free-standing (001) slab of monoclinic (P21/c) Hf0.5Zr0.5O2 with 6 cation layers, Hf and Zr in alternate planes, with 2 × (O replaced by NH) on each face per 27 Å² cell by one-shot HSE06 on r2SCAN+rVV10 orbitals and geometries (remark: not checked against measurements; sensitive to the arrangement of H; the k-mesh can miss a band edge) => ionisation energy (face with the higher vacuum level) 6.52 eV, ionisation energy (face with the lower vacuum level) 6.11 eV, electron affinity (face with the higher vacuum level) 2.04 eV, electron affinity (face with the lower vacuum level) 1.62 eV, computed band gap (counting any surface states) 4.5 eV